Computed values

| Formula | Space group | Functional | Remark | Mixing enthalpy with respect to Immm Na2Pd3 and Immm Na2Ni3 [meV per atom] |
|---|---|---|---|---|
| Na4Ni3Pd3 | Cm, No. 8 | DFT-HSE06 | doubtful | -130.6 |